DFT results

Task: estimate the PBEsol + Kubo-Greenwood result for randomly distributed Si vacancies in dicobalt silicide (Pnma) (defect site fraction 12.0/100 overall, 36% on Si sites, FM initial guess, static ions, mean over x, y and z) (remark: may be somewhat high, as the method gives the perfect crystal a resistivity too; unreliable and perhaps mostly an artifact, as the method gives even the perfect crystal a sizable resistivity; the host has few or slow carriers, so it may be off severalfold; any ferromagnetism of this host is weak, and may not be real; the lattice partly rebuilt itself on relaxing; a cell changed shape, which a film might not allow; not fully relaxed).
Answer: spin-up residual resistivity (spin parallel to the initial moments) 200 uOhm cm and spin-down residual resistivity (spin antiparallel to the initial moments) 310 uOhm cm